β-Ga2O3 (010) surface without adsorbates, surface Ga atom (bonded to 4 O; 0.1 Å below the adsorbate-free surface's top heavy atom; one of 2 alike) beside reacted B2H6 (split into B2H5 (on O) and H (on Ga)), 0.73 nm⁻² coverage
functional: PBEsol ΔSCF on r2SCAN+rVV10 geometries
remark: its lab check passed, but had no case like this; the surface is metastable, as it has a lower form; other products may be lower
XPS chemical shift of Ga 2p3/2 from the substrate component: 0.15 eV

bare (10-10) face of GaN, surface Ga atom (bonded to H and 3 N; 0.1 Å above the adsorbate-free surface's top heavy atom) beside reacted GeH4 (split into GeH3 (on N) and H (on Ga)), 1.01 nm⁻² coverage
functional: PBEsol ΔSCF on r2SCAN+rVV10 geometries
remark: its lab check passed, but had no case like this; other products may be lower
XPS chemical shift of Ga 2p3/2 from the substrate component: 0.34 eV